1. gaseous W(CO)4(thf)⁺, doublet, cation of: tetracarbonyl(tetrahydrofuran)tungsten: ωB97X-D3(BJ) highest Hirshfeld spin population on one carbonyl ligand 0.18, Hirshfeld spin population on the tetrahydrofuran ligand 0.01